Computed values

At the r2SCAN+rVV10 level, one CH4 molecule in BPSG dielectric containing three boron and two phosphorus atoms per 14 silicon atoms (represented by Si28B6P4O75) (most stable site in a single supercell, center 2.91 Å from the nearest unperturbed host atom, shortest guest–host distance d(H–O) = 2.40 Å, static) (remark: the glass is a bond-switching model) shows a highest harmonic eigenfrequency of the guest with the glass immobilised of 3170 cm^-1, a 2nd largest harmonic wavenumber of the guest species with the host immobilized of 3140 cm^-1, a harmonic vibrational frequency of the guest's 3rd highest mode with the glass atoms frozen of 3120 cm^-1, a 4th highest harmonic vibrational wavenumber of the guest in the rigid glass of 3010 cm^-1, a 5th highest harmonic vibrational wavenumber of the guest in the rigid glass of 1550 cm^-1 and a 6th highest harmonic vibrational wavenumber of the guest in the rigid glass of 1540 cm^-1.

According to r2SCAN-D4//ωB97X-D3(BJ), the gas-phase dissociative ionization e⁻ + Mg(NH2)(OtBu) → Mg(NH2) + OtBu⁺ (rearranged) + 2 e⁻ (remark: not checked against measurements) has a thermochemical threshold at 0 K of 9.86 eV.

According to transition-state theory on r2SCAN+rVV10, a single Pd adatom on a pseudomorphic Pd monolayer on W(110) (remark: not checked against measurements; the added element's arrangement is assumed) has a k_hop per path along the easiest direction (T = 25 °C) of 5.1e+06 s⁻¹, a k_hop per path along the easiest direction (T = 100 °C) of 6.5e+07 s⁻¹, a k_hop per path along the easiest direction (T = 250 °C) of 1.2e+09 s⁻¹ and a k_hop per path along the easiest direction (T = 400 °C) of 5.9e+09 s⁻¹.

According to r2SCAN+rVV10, Si(110) with a full top-site H termination (one H per top Si atom) after adsorbing 3.2 HCl per nm² (1.25 nm² surface cell) (remark: a rebuilt layer, which a real surface needn't reach) has a mean net atomic charge (Bader) of added H with 1 Si neighbors of -0.66 e and a ⟨d(H–Si)⟩ for added H bonded to 1 Si of 1.481 Å.

At the scalar-relativistic r2SCAN level, an isolated pair of neutral Zn and Hf atoms (lowest electronic state found) shows an energy difference ΔE between the second-lowest and lowest electronic configurations found at a separation of 0.35 Å of 0.48 eV, an energy difference ΔE between the second-lowest and lowest electronic configurations found at a separation of 0.6 Å of 0.73 eV, an energy difference ΔE between the second-lowest and lowest electronic configurations found at a separation of 0.9 Å of 0.91 eV, an energy difference ΔE between the second-lowest and lowest electronic configurations found at a separation of 1 Å of 0.49 eV, an energy difference ΔE between the second-lowest and lowest electronic configurations found at a separation of 1.1 Å of 0.05 eV and an energy difference ΔE between the second-lowest and lowest electronic configurations found at a separation of 1.2 Å of 0.30 eV.

At the r2SCAN ΔSCF level, a silver-for-hafnium substitution (Ag(Hf)) in monoclinic hafnium(IV) oxide [P2_1/c] (charge -3, atom: O with 2 Hf at 1.94 to 2.02 Å and 1 Ag at 2.25 Å, 2.3 Å from the defect) (remark: such values missed their lab check) shows an oxygen 1s core-electron binding energy minus its value at the same site in the defect-free lattice of -1.35 eV, an O 1s core-level binding energy shift relative to the average over O sites in the perfect crystal of -1.60 eV, an initial-state contribution to the O 1s core-level shift relative to the same site in the perfect crystal of -1.20 eV and a final-state term of the O 1s CLS (referenced to the equivalent site in the defect-free bulk) of -0.15 eV.

At the dielectric-dependent range-separated hybrid r2SCAN level, in-plane Mo_S + V_S pair in a suspended 2H-MoS2 monolayer shows a most stable charge state for E_F at midgap of 0.00 e, a q_max (stable charge states) of 1 e and a smallest stable q (signed) of -1 e.

At the HSE06 level, wurtzite ZnO alloyed with Sr at 8.33% of the cation sites (0 GPa, Zn44Sr4O48 quasirandom supercell, single configuration, one polar domain) (remark: not checked against measurements) shows an elastic constant C11 of 191 GPa, an elastic constant C12 of 112 GPa, an elastic constant C13 of 99 GPa, an elastic constant C33 of 190 GPa and an elastic constant C44 of 39 GPa.

According to PBEsol, N-doped anatase TiO2 (2 N on O sites and 1 O vacancy per 16 formula units) (relaxed to zero stress, lowest-energy configuration sampled) (remark: the same calculation in r2SCAN+rVV10 missed its lab check; these methods wrongly put other TiO2 phases below rutile) has an energy difference ΔE relative to the rutile structure of -83.6 meV per formula unit.

At the PBEsol level, randomly distributed N vacancies in ZrN (zirconium(III) nitride) [Fm-3m] (concentration 6% on the nitrogen sublattice, 2.9 per 100 sites overall) shows a D_calc of 7.32 g/cm^3 and a ΔV/V_0 vs. the defect-free crystal with equal site count (uncertainty ≥ 0.5 percentage points) of 0.2 %.

According to TASK, an N vacancy near the interface of SiO2 on GaN(1-100) (1.8 Å into the GaN from interface 2, at a site bonded to 4 Ga) (remark: one site in one model; a metastable level in HSE06; the same calculation in HSE06 missed its lab check) has a 0/-1 trap level above the GaN valence band edge of 2.68 eV.

According to RPBE-D3//r2SCAN+rVV10, O2 over fluorinated β-Ga2O3(010) bearing F at 2.9 nm⁻² in terminal and 8.7 nm⁻² in bridging sites (undissociated, 0.73 molecules/nm²) (remark: not checked against measurements; the surface is metastable, as it has a lower form) has an E_slab+ads − E_slab − E_ads,free of -0.11 eV.